First-principles data

Q: What does r2SCAN give for the (1 1 0) surface of Mn$_{2}$FeAl$_{3}$ in P4/mmm?
A: The E$_{vac}$ − E$_{F}$ is 4.53 eV.

Task: estimate the r²SCAN+rVV10 result for Co$_{2}$Ga$_{2}$Ge in P-3m1.
Answer: bulk modulus K 169 GPa